Calculated properties

- NaZr₂Nb₂Ge₂O in P4/nmm, no. 129: DFT-r2SCAN bulk modulus B0 115 GPa
- NaCuSe in P4/nmm, no. 129: DFT-r2SCAN magnetization M 0.0 μ_B/atom